Calculated properties

Ce2Br5Cl in No. 6 by r2SCAN+U => enthalpy of formation -2.32 eV per atom
Sn3SbTe2 in No. 71, 119Sn Mössbauer parameters by r2SCAN+rVV10 => average isomer shift relative to CaSnO3 or SnO2 3.07 mm/s
BaLuAgTeS2 in No. 11 by r2SCAN+rVV10 => occupied S 3p band center relative to the valence band maximum -3.75 eV
Ni(UO2)2(AsO4)2·12H2O in P-1 by r2SCAN+U+rVV10 => distance to the convex hull 0.0 meV/atom, ρ_calc 3.37 g/cm3, formation enthalpy with spin-orbit coupling -1.490 eV per atom